Relaxed structures from a DFT study of interstitial Pd in MgZn7Se8 (F-43m)

They can include metastable forms and reference structures, such as a clean host or a free molecule. Learned potentials proposed many of the starting structures, and made any amorphous part.

A periodic cell (Mg8PdSe64Zn56, charge +2, net moment 2 μB), relaxed in r2SCAN:
129
Lattice="-11.4043 0 11.4043 0 11.4043 11.4043 -11.4043 11.4043 0" pbc="T T T"
Zn -8.555 5.705 2.855
Se -4.34 4.346 4.206
Se -9.914 9.92 4.216
Se -7.125 7.134 4.27
Se -12.821 12.829 4.299
Zn -2.974 2.97 5.553
Zn -11.278 11.281 5.588
Mg -11.402 5.695 5.705
Zn -5.729 5.737 5.724
Zn -8.525 8.53 5.722
Se -7.126 4.278 7.127
Se -4.267 7.135 7.122
Se -12.828 10.004 7.133
Pd -12.825 12.839 7.13
Se -9.995 12.834 7.126
Se -9.947 7.165 7.161
Se -7.159 9.95 7.159
Se -15.61 12.872 7.168
Se -12.867 15.616 7.162
Zn -11.407 2.853 8.552
Zn -5.725 2.893 8.586
Zn -14.248 5.696 8.552
Zn -8.556 5.708 8.565
Zn -2.88 5.735 8.583
Zn -11.365 8.54 8.59
Zn -5.697 8.562 8.563
Zn -8.528 11.378 8.587
Zn -14.373 11.28 8.686
Zn -11.259 14.393 8.669
Se -7.156 7.164 9.942
Se -12.864 12.877 9.913
Se -9.977 4.277 9.976
Se -12.827 7.133 9.975
Se -15.74 9.915 10.043
Se -9.929 9.941 9.96
Se -4.27 9.983 9.975
Se -18.527 12.833 9.975
Se -7.123 12.836 9.974
Se -15.651 15.662 9.951
Se -9.906 15.751 10.045
Se -12.822 18.538 9.971
Mg -11.401 0.003 11.396
Zn -14.247 2.856 11.39
Zn -8.553 2.869 11.4
Mg -17.1 5.702 11.402
Zn -11.389 5.708 11.4
Mg -5.711 5.718 11.417
Zn -14.232 8.531 11.434
Zn -8.533 8.541 11.422
Zn -19.957 8.566 11.398
Zn -2.858 8.563 11.401
Zn -17.131 11.428 11.431
Mg -11.383 11.392 11.412
Zn -5.696 11.4 11.402
Zn -8.524 14.236 11.434
Zn -14.288 14.3 11.431
Zn -11.424 17.142 11.433
Se -12.826 4.277 12.83
Se -9.978 7.132 12.83
Se -18.529 9.979 12.831
Se -7.125 9.986 12.831
Se -15.674 12.833 12.829
Se -4.268 12.837 12.83
Se -12.827 15.683 12.833
Se -9.969 18.539 12.83
Se -15.652 7.165 12.862
Se -12.862 9.955 12.862
Se -21.349 12.866 12.862
Se -9.948 12.868 12.864
Se -18.562 15.647 12.863
Se -7.16 15.658 12.864
Se -15.641 18.569 12.862
Se -12.858 21.355 12.864
Zn -11.365 2.894 14.232
Zn -14.229 5.74 14.226
Zn -8.534 5.725 14.239
Zn -5.715 8.543 14.239
Zn -19.928 11.43 14.229
Zn -2.881 11.378 14.232
Zn -5.732 14.236 14.227
Zn -11.422 19.935 14.23
Zn -17.097 8.566 14.257
Zn -11.394 8.567 14.256
Zn -14.248 11.412 14.266
Zn -8.554 11.406 14.259
Zn -17.099 14.274 14.258
Zn -11.401 14.258 14.267
Zn -14.265 17.115 14.263
Se -12.859 7.167 15.649
Se -15.643 9.95 15.644
Se -18.56 12.866 15.65
Se -21.336 15.665 15.638
Se -9.941 15.651 15.647
Se -15.655 21.345 15.638
Se -9.977 9.986 15.682
Se -12.828 12.836 15.682
Se -7.157 12.866 15.654
Se -15.674 15.683 15.683
Se -18.528 18.537 15.683
Se -12.857 18.569 15.655
Mg -11.383 5.717 17.086
Zn -14.245 8.574 17.101
Zn -8.552 8.566 17.098
Mg -17.095 11.407 17.107
Zn -11.404 11.414 17.108
Mg -5.706 11.39 17.09
Zn -19.928 14.299 17.069
Zn -14.251 14.257 17.112
Zn -8.561 14.257 17.105
Zn -17.097 17.115 17.095
Zn -14.287 19.942 17.074
Se -12.827 9.985 18.532
Se -9.976 12.836 18.533
Se -18.526 15.683 18.533
Se -15.671 18.538 18.537
Se -15.645 12.865 18.563
Se -12.86 15.65 18.566
Se -21.35 18.571 18.563
Se -18.562 21.358 18.568
Zn -11.397 8.574 19.949
Zn -19.925 17.145 19.933
Zn -17.134 19.935 19.937
Zn -14.249 11.416 19.954
Zn -8.561 11.412 19.953
Zn -17.088 14.26 19.953
Se -21.344 21.355 21.348
Se -12.858 12.865 21.351
Se -15.643 15.653 21.35
Se -18.56 18.57 21.358

A periodic cell (Mg8PdSe64Zn56), relaxed in r2SCAN:
129
Lattice="-11.4043 0 11.4043 0 11.4043 11.4043 -11.4043 11.4043 0" pbc="T T T"
Zn -8.536 8.547 0.019
Mg -11.406 11.412 0.014
Zn -2.839 0.021 2.855
Zn -5.693 2.867 2.862
Zn -8.54 5.718 2.85
Zn -8.549 11.409 2.86
Se -4.261 4.285 4.284
Se -7.119 7.136 4.283
Se -9.975 9.975 4.276
Se -12.812 12.837 4.281
Zn -8.52 2.869 5.738
Mg -11.405 5.713 5.714
Zn -5.69 5.717 5.704
Zn -14.24 8.553 5.72
Zn -8.548 8.562 5.708
Mg -17.094 11.442 5.743
Zn -11.391 11.406 5.706
Zn -14.237 14.263 5.703
Se -7.104 4.295 7.15
Se -4.272 7.139 7.128
Se -12.814 9.979 7.138
Se -9.965 12.831 7.133
Se -9.936 7.165 7.168
Se -7.154 9.949 7.167
Se -15.619 12.882 7.183
Se -12.844 15.642 7.157
Zn -2.818 5.725 8.536
Zn -11.395 2.867 8.568
Zn -14.245 5.711 8.566
Zn -8.543 5.719 8.568
Zn -17.097 8.561 8.567
Zn -11.387 8.56 8.564
Zn -5.697 8.558 8.559
Zn -19.919 11.443 8.573
Zn -14.238 11.403 8.563
Zn -8.543 11.409 8.558
Zn -2.848 11.419 8.57
Zn -17.093 14.266 8.562
Zn -11.393 14.256 8.557
Zn -8.545 17.11 8.571
Se -12.74 18.623 9.807
Se -12.843 12.854 9.947
Se -9.965 4.286 9.991
Se -12.817 7.136 9.989
Se -7.142 7.162 9.958
Se -9.927 9.949 9.958
Se -15.667 9.98 9.989
Se -4.274 9.984 9.985
Se -18.505 12.85 10.003
Se -7.121 12.838 9.986
Se -15.62 15.651 9.951
Se -9.975 15.682 9.985
Zn -14.245 2.865 11.414
Mg -17.093 5.707 11.415
Zn -11.392 5.712 11.415
Zn -14.243 8.56 11.416
Zn -8.535 8.553 11.412
Zn -2.868 8.576 11.422
Zn -17.094 11.402 11.421
Mg -11.391 11.405 11.414
Zn -5.69 11.421 11.411
Zn -14.228 14.234 11.425
Zn -19.949 14.268 11.421
Zn -8.544 14.27 11.41
Mg -17.072 17.124 11.428
Zn -11.4 17.11 11.403
Pd -13.954 17.46 11.7
Se -12.817 4.285 12.842
Se -9.964 7.138 12.842
Se -18.523 9.979 12.844
Se -7.137 10.012 12.841
Se -15.677 12.825 12.846
Se -4.268 12.844 12.84
Se -9.975 18.532 12.833
Se -15.636 7.167 12.872
Se -12.849 9.951 12.875
Se -21.342 12.868 12.87
Se -9.921 12.858 12.87
Se -12.759 15.533 12.921
Se -18.55 15.653 12.868
Se -7.152 15.655 12.871
Se -12.866 21.357 12.872
Se -15.809 18.662 12.98
Zn -14.242 5.714 14.265
Zn -17.093 8.56 14.266
Zn -11.389 8.564 14.266
Zn -14.244 11.407 14.263
Zn -8.544 11.425 14.277
Zn -22.791 14.267 14.263
Zn -17.103 14.259 14.262
Zn -19.938 17.115 14.255
Zn -14.268 17.122 14.27
Zn -11.412 19.954 14.252
Zn -5.792 8.693 14.393
Zn -11.298 14.185 14.37
Se -12.846 7.17 15.657
Se -15.634 9.951 15.658
Se -9.964 9.992 15.696
Se -12.826 12.824 15.712
Se -18.558 12.864 15.656
Se -7.146 12.878 15.668
Se -21.331 15.659 15.653
Se -15.678 15.681 15.69
Se -9.905 15.668 15.687
Se -18.54 18.539 15.716
Se -12.863 18.569 15.657
Se -15.622 21.398 15.699
Zn -14.243 8.558 17.113
Mg -17.1 11.407 17.113
Zn -11.385 11.423 17.122
Zn -19.948 14.26 17.111
Zn -14.255 14.27 17.122
Mg -22.795 17.112 17.113
Zn -17.094 17.11 17.121
Zn -19.945 19.98 17.123
Se -12.823 10.01 18.527
Se -18.528 15.685 18.543
Se -15.672 18.538 18.547
Se -9.959 12.846 18.552
Se -15.644 12.866 18.574
Se -12.856 15.654 18.578
Se -21.319 18.57 18.558
Se -18.551 21.366 18.584
Zn -11.278 8.683 19.877
Zn -17.099 14.263 19.965
Se -12.854 12.874 21.361
Se -15.639 15.654 21.358
Se -18.553 18.568 21.361
Se -21.301 21.391 21.378

A periodic cell (Mg4PdSe32Zn28), relaxed in r2SCAN:
65
Lattice="0 11.4043 0 -11.4043 0 0 0 0 11.4043" pbc="T T T"
Zn -2.821 2.854 0.017
Zn -2.868 8.538 0.027
Zn -8.546 8.582 0.019
Zn -8.577 2.819 0.093
Zn -0.061 5.811 0.117
Zn -5.596 11.348 0.113
Se -4.274 7.128 1.428
Se -9.972 1.43 1.496
Se -4.235 1.449 1.469
Se -7.162 4.241 1.491
Se -1.436 4.293 1.459
Se -9.954 7.167 1.471
Se -1.465 9.94 1.467
Se -7.11 9.97 1.457
Zn -2.878 5.72 2.848
Zn -5.685 8.526 2.844
Zn -0.024 2.849 2.872
Zn -5.7 2.863 2.88
Zn -8.544 5.699 2.882
Zn -0.004 8.58 2.881
Zn -8.55 11.381 2.872
Zn -2.825 11.399 2.882
Se -7.155 1.445 4.231
Se -9.959 4.242 4.234
Se -1.468 7.17 4.236
Se -4.232 9.93 4.235
Se -1.419 1.424 4.304
Se -4.252 4.284 4.277
Se -7.117 7.147 4.274
Se -9.975 9.983 4.304
Zn -11.381 0.02 5.731
Zn -8.536 2.863 5.674
Zn -2.849 2.852 5.714
Mg -0.011 5.7 5.689
Zn -5.593 5.809 5.656
Zn -8.544 8.549 5.711
Zn -2.826 8.575 5.709
Mg -5.7 11.39 5.686
Se -7.057 4.343 6.944
Se -9.957 1.447 7.146
Se -4.219 1.421 7.15
Se -9.979 7.183 7.15
Se -1.409 9.992 7.131
Se -1.462 4.246 7.156
Se -4.235 7.169 7.158
Se -7.156 9.941 7.154
Zn -5.616 2.818 8.535
Zn -0.029 2.858 8.574
Zn -2.83 5.694 8.571
Zn -8.594 5.798 8.558
Zn -5.703 8.58 8.57
Zn -0.026 8.556 8.574
Zn -8.548 11.374 8.572
Zn -2.841 11.378 8.572
Pd -7.979 3.439 9.109
Se -4.203 4.229 9.95
Se -1.471 1.444 9.951
Se -1.44 7.145 9.997
Se -7.166 7.206 9.954
Se -9.959 9.93 9.95
Se -4.256 9.97 9.998
Se -7.078 1.252 10.057
Se -10.158 4.323 10.069
Mg -5.745 5.656 11.354
Mg -0.008 11.393 11.402

A periodic cell (Mg8PdSe64Zn56), relaxed in r2SCAN:
129
Lattice="-11.4043 0 11.4043 0 11.4043 11.4043 -11.4043 11.4043 0" pbc="T T T"
Zn -5.695 2.865 2.849
Zn -8.543 5.714 2.848
Zn -0.004 2.86 2.861
Zn -8.549 11.406 2.861
Se -4.25 4.288 4.263
Se -7.118 7.155 4.264
Se -9.983 9.981 4.274
Se -12.83 12.827 4.274
Zn -5.596 5.812 5.645
Zn -8.538 2.868 5.669
Zn -2.837 2.862 5.694
Zn -8.546 8.573 5.695
Zn -11.401 11.411 5.702
Se -7.067 4.345 6.942
Se -9.972 7.189 7.134
Se -4.236 7.171 7.147
Se -12.831 9.982 7.121
Se -15.626 12.843 7.133
Se -9.974 12.836 7.128
Se -7.162 9.96 7.158
Se -12.852 15.649 7.157
Zn -8.585 5.808 8.534
Zn -17.016 14.238 8.523
Zn -14.254 5.713 8.557
Zn -17.103 8.561 8.557
Zn -11.411 8.575 8.557
Zn -5.698 8.587 8.555
Zn -14.242 11.407 8.555
Zn -8.548 11.419 8.554
Zn -2.854 11.414 8.558
Zn -11.395 14.264 8.554
Zn -14.226 17.115 8.553
Pd -7.965 3.455 9.114
Se -7.162 7.207 9.942
Se -9.945 9.96 9.941
Se -12.85 12.864 9.943
Se -15.605 15.647 9.936
Se -10.151 4.335 10.043
Se -12.839 7.154 9.985
Se -15.658 9.974 9.982
Se -4.271 9.989 9.983
Se -18.478 12.664 10.044
Se -7.122 12.841 9.98
Se -9.97 15.688 9.979
Se -12.821 18.538 9.983
Mg -5.751 5.652 11.346
Zn -14.251 2.863 11.406
Mg -17.096 5.713 11.409
Zn -2.867 8.541 11.405
Zn -19.95 8.561 11.405
Zn -14.248 8.571 11.418
Zn -8.549 8.588 11.407
Mg -11.396 11.413 11.408
Zn -5.696 11.419 11.406
Mg -0.01 11.393 11.397
Zn -14.228 14.264 11.404
Zn -8.547 14.267 11.407
Zn -11.395 17.116 11.406
Zn -11.46 5.809 11.504
Zn -17.008 11.355 11.501
Zn -19.982 14.235 11.485
Se -7.119 9.99 12.832
Se -4.268 12.841 12.834
Se -12.822 15.69 12.831
Se -15.682 18.533 12.825
Se -9.97 18.542 12.833
Se -12.839 4.286 12.852
Se -15.639 7.175 12.868
Se -9.958 7.171 12.866
Se -18.525 9.972 12.85
Se -12.853 9.961 12.874
Se -21.375 12.842 12.882
Se -15.643 12.853 12.864
Se -9.94 12.871 12.861
Se -18.57 15.647 12.895
Se -7.152 15.658 12.863
Se -12.874 21.34 12.859
Zn -5.699 8.54 14.235
Zn -8.544 11.415 14.25
Zn -11.399 14.268 14.249
Zn -14.271 17.115 14.236
Zn -14.244 5.727 14.262
Zn -17.09 8.57 14.26
Zn -11.395 8.592 14.285
Zn -14.224 11.421 14.283
Zn -2.852 11.402 14.251
Zn -17.106 14.267 14.276
Zn -19.953 17.114 14.275
Zn -11.41 19.96 14.253
Se -7.149 12.86 15.632
Se -9.947 15.659 15.63
Se -12.871 18.563 15.636
Se -15.649 21.341 15.633
Se -12.849 7.178 15.658
Se -15.632 9.961 15.655
Se -9.962 10.003 15.698
Se -12.81 12.849 15.697
Se -18.564 12.865 15.655
Se -21.348 15.649 15.653
Se -15.677 15.69 15.685
Se -18.525 18.538 15.685
Zn -14.222 8.592 17.114
Mg -17.099 11.414 17.109
Zn -11.376 11.441 17.131
Mg -5.707 11.394 17.092
Zn -19.952 14.264 17.111
Zn -14.258 14.268 17.107
Mg -22.8 17.113 17.109
Zn -17.102 17.116 17.112
Mg -11.413 17.099 17.093
Zn -19.951 19.961 17.106
Zn -14.255 19.96 17.097
Se -12.809 10.003 18.545
Se -18.528 15.687 18.537
Se -15.674 18.541 18.537
Se -15.646 12.871 18.566
Se -9.951 12.86 18.556
Se -12.875 15.657 18.561
Se -21.344 18.569 18.566
Se -18.559 21.341 18.559
Zn -17.1 14.267 19.96
Zn -11.434 14.269 19.968
Zn -19.951 17.118 19.96
Zn -22.805 19.959 19.96
Zn -19.947 22.784 19.968
Se -12.874 12.858 21.357
Se -15.642 15.658 21.354
Se -18.555 18.572 21.355
Se -21.355 21.339 21.354

A periodic cell (Mg8PdSe64Zn56, charge +1, net moment 1 μB), relaxed in r2SCAN:
129
Lattice="-11.4043 0 11.4043 0 11.4043 11.4043 -11.4043 11.4043 0" pbc="T T T"
Zn -8.579 8.586 0.02
Mg -11.39 11.378 0.027
Pd -4.258 4.268 1.459
Zn -8.501 5.716 2.866
Zn -11.379 8.522 2.873
Zn -8.571 11.429 2.867
Zn -11.418 14.237 2.885
Se -4.266 4.267 4.234
Se -7.111 7.158 4.274
Se -9.972 9.972 4.28
Se -12.826 12.79 4.279
Zn -8.562 2.863 5.713
Mg -11.394 5.681 5.711
Zn -5.724 5.717 5.688
Zn -14.232 8.522 5.725
Zn -8.557 8.56 5.71
Zn -2.878 8.582 5.725
Mg -17.078 11.375 5.719
Zn -11.386 11.387 5.718
Mg -5.709 11.431 5.725
Zn -14.217 14.237 5.69
Zn -8.55 14.255 5.708
Mg -11.394 17.095 5.71
Se -7.121 4.275 7.119
Se -4.277 7.105 7.113
Se -12.824 9.972 7.131
Se -9.972 12.827 7.132
Se -15.639 12.88 7.142
Se -9.943 7.155 7.158
Se -7.158 9.94 7.159
Se -12.859 15.64 7.155
Zn -11.398 2.861 8.548
Zn -8.558 5.699 8.55
Zn -5.719 8.526 8.535
Zn -17.085 8.586 8.527
Zn -11.391 8.56 8.543
Zn -14.236 11.429 8.534
Zn -8.56 11.389 8.544
Zn -2.879 11.378 8.533
Zn -8.576 17.098 8.53
Zn -8.549 0.01 8.558
Zn -14.242 5.714 8.599
Zn -5.724 14.25 8.594
Zn -17.098 14.26 8.552
Zn -11.394 14.256 8.555
Zn -14.252 17.098 8.553
Zn -11.409 19.955 8.559
Se -7.164 7.141 9.942
Se -9.944 9.941 9.945
Se -12.854 12.872 9.942
Se -15.644 15.646 9.943
Se -9.99 4.275 9.986
Se -12.829 7.156 9.988
Se -4.269 9.925 9.957
Se -15.68 10.017 9.956
Se -18.534 12.847 9.976
Se -7.117 12.788 9.986
Se -9.952 15.671 9.988
Se -12.82 18.51 9.977
Mg -17.17 5.901 11.336
Zn -8.553 2.857 11.411
Zn -11.424 5.715 11.383
Zn -8.571 8.526 11.387
Zn -14.221 8.647 11.375
Zn -5.732 11.293 11.373
Zn -17.106 11.429 11.402
Mg -11.374 11.436 11.395
Zn -2.819 14.059 11.38
Zn -8.503 14.249 11.382
Zn -14.251 14.261 11.403
Mg -17.103 17.097 11.406
Zn -11.393 17.098 11.41
Zn -14.247 19.927 11.407
Se -12.881 4.266 12.84
Se -9.994 7.103 12.827
Se -15.658 7.298 12.845
Se -7.149 9.925 12.836
Se -18.552 10.018 12.828
Se -4.267 12.641 12.839
Se -15.678 12.839 12.831
Se -12.823 15.678 12.832
Se -9.947 18.507 12.839
Se -12.836 9.99 12.866
Se -21.368 12.881 12.869
Se -9.909 12.895 12.858
Se -18.566 15.646 12.866
Se -7.048 15.651 12.857
Se -15.643 18.55 12.867
Se -12.833 21.296 12.867
Zn -11.38 8.582 14.228
Zn -8.573 11.377 14.228
Zn -14.216 5.9 14.295
Zn -17.128 8.644 14.28
Zn -14.248 11.433 14.256
Zn -5.723 14.049 14.3
Zn -17.106 14.261 14.258
Zn -11.395 14.265 14.252
Zn -19.958 17.097 14.257
Zn -14.248 17.1 14.261
Zn -17.104 19.926 14.262
Zn -14.209 22.698 14.3
Se -21.357 15.639 15.648
Se -9.914 15.655 15.631
Se -12.824 7.222 15.685
Se -15.64 9.989 15.668
Se -9.977 9.979 15.683
Se -7.195 12.802 15.684
Se -18.566 12.871 15.653
Se -12.823 12.851 15.686
Se -15.678 15.678 15.686
Se -18.534 18.51 15.689
Se -12.848 18.541 15.661
Se -15.644 21.296 15.675
Zn -11.41 11.412 17.103
Zn -14.258 14.265 17.114
Zn -17.101 17.098 17.115
Zn -19.951 19.954 17.102
Se -12.829 9.979 18.534
Se -9.98 12.832 18.533
Se -15.653 12.891 18.595
Se -18.525 15.672 18.553
Se -12.878 15.653 18.594
Se -15.671 18.507 18.56
Se -21.357 18.574 18.558
Se -18.574 21.356 18.562
Se -12.834 12.805 21.32
Se -18.632 18.645 21.282
Se -21.355 21.357 21.342
Se -15.657 15.652 21.453

A periodic cell (Mg4PdSe32Zn28, charge +1, net moment 1 μB), relaxed in r2SCAN with forces of up to 0.10 eV/Å left:
65
Lattice="0 11.4043 0 -11.4043 0 0 0 0 11.4043" pbc="T T T"
Mg -0.05 0.063 0.048
Mg -5.728 5.738 0.001
Se -4.431 1.431 1.353
Se -1.39 4.399 1.389
Se -9.967 7.124 1.411
Se -1.45 9.891 1.444
Se -7.133 9.956 1.415
Se -9.903 1.471 1.466
Se -7.169 4.266 1.451
Se -4.251 7.175 1.454
Pd -2.168 2.134 2.169
Zn -8.529 5.734 2.839
Zn -11.386 8.521 2.849
Zn -5.728 8.53 2.846
Zn -8.525 11.394 2.845
Zn -11.231 2.876 2.943
Zn -5.75 2.88 2.864
Zn -2.871 5.741 2.863
Zn -2.888 11.213 2.858
Se -7.172 1.465 4.245
Se -1.46 7.173 4.245
Se -9.89 4.306 4.292
Se -4.261 4.264 4.259
Se -7.117 7.121 4.287
Se -9.936 9.942 4.251
Se -4.284 9.919 4.281
Se -1.358 1.429 4.428
Mg -5.724 0.024 5.721
Zn -8.537 2.836 5.73
Zn -2.866 2.879 5.749
Zn -5.691 5.676 5.683
Mg -0.005 5.739 5.725
Zn -8.53 8.533 5.722
Zn -2.852 8.526 5.724
Zn -11.313 11.274 5.748
Se -9.977 1.418 7.121
Se -7.121 4.283 7.119
Se -4.295 7.12 7.112
Se -1.422 9.954 7.13
Se -4.249 1.465 7.17
Se -1.454 4.267 7.167
Se -9.941 7.185 7.18
Se -7.174 9.957 7.17
Zn -5.731 2.838 8.536
Zn -11.402 2.856 8.525
Zn -8.536 5.717 8.532
Zn -2.847 5.734 8.524
Zn -5.726 8.535 8.528
Zn -2.85 11.394 8.523
Zn -11.389 8.573 8.581
Zn -8.577 11.383 8.572
Se -1.469 1.468 9.9
Se -9.94 4.255 9.937
Se -4.293 4.305 9.89
Se -7.182 7.183 9.937
Se -4.254 9.941 9.932
Se -7.123 1.416 9.972
Se -1.417 7.127 9.958
Se -9.982 9.989 9.982
Zn -2.941 2.875 11.229
Zn -11.314 5.74 11.304
Zn -5.75 11.272 11.305
Zn -8.525 2.856 11.397
Zn -2.854 8.519 11.38
Zn -8.582 8.569 11.386

A periodic cell (Mg4PdSe32Zn28), relaxed in r2SCAN:
65
Lattice="0 11.4043 0 -11.4043 0 0 0 0 11.4043" pbc="T T T"
Zn -8.554 2.865 0.031
Zn -2.854 2.868 0.02
Mg -5.678 5.703 0.02
Zn -0.076 5.787 0.022
Zn -8.561 8.566 0.018
Zn -2.87 8.575 0.013
Mg -11.395 11.389 0.024
Se -4.283 1.428 1.409
Se -1.432 4.296 1.427
Se -9.985 7.149 1.427
Se -7.12 9.992 1.413
Se -9.944 1.453 1.467
Se -7.141 4.253 1.468
Se -4.227 7.166 1.479
Se -1.458 9.936 1.476
Zn -5.681 2.86 2.84
Zn -0.008 2.856 2.826
Zn -8.555 5.717 2.827
Zn -5.692 8.576 2.836
Zn -8.562 11.385 2.836
Zn -2.875 11.4 2.833
Zn -2.823 5.713 2.878
Zn -0.013 8.525 2.879
Se -7.115 1.415 4.208
Se -1.461 1.452 4.242
Se -9.939 4.242 4.191
Se -7.144 7.171 4.245
Se -4.228 9.935 4.247
Se -4.267 4.291 4.26
Se -1.409 7.111 4.299
Se -9.987 9.978 4.257
Zn -8.511 2.808 5.566
Zn -5.669 5.789 5.621
Zn -0.087 11.375 5.618
Zn -2.877 2.861 5.701
Zn -2.827 8.53 5.692
Zn -8.559 8.583 5.7
Mg -5.681 11.39 5.716
Mg -11.326 5.63 5.779
Se -10.034 1.266 7.102
Se -6.966 4.326 7.087
Se -4.267 7.147 7.117
Se -1.438 9.977 7.116
Se -4.234 1.448 7.166
Se -1.5 4.241 7.17
Se -9.935 7.209 7.173
Se -7.145 9.945 7.165
Pd -9.281 3.58 7.799
Zn -5.682 8.566 8.547
Zn -2.861 11.384 8.546
Zn -0.121 2.792 8.592
Zn -5.673 2.858 8.556
Zn -2.877 5.709 8.553
Zn -8.507 5.816 8.601
Zn -0.009 8.579 8.551
Zn -8.561 11.375 8.562
Se -1.492 1.415 9.994
Se -7.151 1.458 9.954
Se -4.233 4.248 9.964
Se -7.117 7.196 9.988
Se -1.461 7.169 9.958
Se -9.95 9.938 9.962
Se -4.286 9.995 9.985
Se -10.024 4.307 10.125
Zn -5.732 0.033 11.375

A periodic cell (Mg4PdSe32Zn28, charge +2, net moment 2 μB), relaxed in HSE06:
65
Lattice="0 11.4043 0 -11.4043 0 0 0 0 11.4043" pbc="T T T"
Mg -5.684 5.718 0.004
Se -4.199 1.357 1.348
Se -10.046 7.204 1.348
Se -9.957 1.447 1.446
Se -1.424 4.28 1.436
Se -4.235 7.168 1.439
Se -1.453 9.95 1.449
Se -7.124 9.979 1.436
Se -7.16 4.243 1.511
Zn -5.549 2.714 2.716
Zn -8.689 5.855 2.717
Zn -0.012 2.816 2.818
Zn -2.855 5.732 2.821
Zn -5.671 8.55 2.821
Zn -8.588 11.39 2.819
Zn -0.032 8.578 2.865
Zn -2.825 11.372 2.864
Se -7.162 1.515 4.232
Se -9.888 4.241 4.232
Se -1.457 7.144 4.241
Se -4.258 9.946 4.241
Se -1.427 1.439 4.275
Pd -7.13 4.272 4.269
Se -4.32 4.276 4.274
Se -7.127 7.084 4.274
Se -9.965 9.976 4.275
Mg -5.685 0.009 5.709
Zn -2.847 2.818 5.739
Mg -11.394 5.717 5.71
Zn -8.586 8.557 5.739
Zn -2.827 8.576 5.681
Zn -0.031 11.373 5.686
Zn -5.573 5.83 5.839
Zn -8.686 2.718 5.854
Se -7.125 4.278 7.081
Se -1.454 4.251 7.139
Se -7.152 9.949 7.139
Se -1.427 9.976 7.126
Se -10.051 1.352 7.2
Se -4.239 1.442 7.165
Se -9.961 7.165 7.164
Se -4.206 7.197 7.188
Zn -5.669 2.817 8.557
Zn -0.032 2.869 8.578
Zn -8.588 5.734 8.558
Zn -2.825 5.687 8.575
Zn -5.717 8.577 8.575
Zn -0.013 8.56 8.56
Zn -8.533 11.372 8.578
Zn -2.845 11.389 8.561
Se -1.459 1.455 9.941
Se -4.257 4.249 9.941
Se -7.155 7.145 9.942
Se -9.946 9.944 9.941
Se -7.126 1.44 9.977
Se -9.964 4.277 9.977
Se -1.426 7.131 9.974
Se -4.274 9.977 9.974
Zn -8.585 2.819 11.397
Zn -2.824 2.871 11.372
Zn -0.029 5.688 11.376
Zn -8.532 8.579 11.373
Zn -2.84 8.563 11.392
Zn -5.716 11.374 11.375
Mg -0.007 11.396 11.386

A periodic cell (Mg4PdSe32Zn28, charge +1, net moment 1 μB), relaxed in HSE06:
65
Lattice="0 11.4043 0 -11.4043 0 0 0 0 11.4043" pbc="T T T"
Zn -8.562 2.842 0.038
Mg -5.707 5.694 0.048
Se -4.22 1.374 1.367
Se -1.425 4.279 1.4
Se -10.029 7.182 1.368
Se -1.453 9.95 1.442
Se -7.125 9.979 1.392
Se -9.956 1.446 1.454
Se -4.239 7.166 1.45
Se -7.16 4.243 1.576
Zn -5.571 2.699 2.827
Zn -0.031 2.831 2.818
Zn -2.829 5.719 2.819
Zn -8.684 5.852 2.827
Zn -5.68 8.588 2.816
Zn -8.578 11.359 2.815
Zn -0.023 8.573 2.856
Zn -2.825 11.385 2.856
Se -7.165 1.382 4.242
Se -9.988 4.239 4.242
Se -1.451 7.154 4.239
Se -4.239 9.953 4.239
Se -1.426 1.431 4.274
Pd -7.131 4.27 4.287
Se -4.236 4.281 4.271
Se -7.121 7.199 4.271
Se -9.983 9.976 4.274
Zn -8.688 2.696 5.736
Zn -2.827 2.842 5.726
Mg -0.016 5.715 5.721
Zn -5.576 5.847 5.734
Zn -8.565 8.587 5.728
Zn -2.828 8.571 5.684
Mg -5.684 11.375 5.726
Zn -0.026 11.381 5.688
Se -7.127 4.276 7.015
Se -4.239 1.453 7.149
Se -9.949 7.166 7.149
Se -1.426 9.977 7.129
Se -10.037 1.366 7.185
Se -1.452 4.249 7.175
Se -4.218 7.185 7.176
Se -7.155 9.951 7.183
Zn -5.695 2.843 8.514
Zn -8.562 5.707 8.513
Zn -0.009 2.866 8.585
Zn -2.845 5.687 8.582
Zn -5.715 8.556 8.585
Zn -0.005 8.552 8.552
Zn -8.539 11.396 8.588
Zn -2.85 11.399 8.552
Se -1.46 1.455 9.944
Se -4.288 4.253 9.943
Se -7.151 7.111 9.943
Se -9.95 9.942 9.944
Se -7.128 1.469 9.976
Se -9.937 4.276 9.976
Se -1.423 7.131 9.973
Se -4.271 9.98 9.973
Zn -2.851 2.87 11.367
Zn -0.006 5.687 11.369
Zn -8.534 8.55 11.365
Zn -2.848 8.555 11.396
Zn -5.715 11.399 11.366
Mg -0.003 11.4 11.389
